Simulation summary

The reaction O-H* + Hf(MeCp)2Me2 → O-Hf(MeCp)2Me* + CH4 (Hf(MeCp)2Me2 = dimethylbis(methylcyclopentadienyl)hafnium) at a full inhibitor layer of acetic acid (bound by AcOH + OH* → C2H3O2* + H2O; 3.4 per nm²) on OH-terminated amorphous SiO2 (4.1 OH nm⁻²) (1.45 nm² cell) was studied in ωB97M-V//r²SCAN+rVV10 (remark: not checked against measurements; a spectator ligand has slipped on or left its metal; one patch of a glass that a learned potential made; the slab has a lower form), where its ΔE_r for forming the adsorbed products from the non-interacting reactants equals 0.04 eV.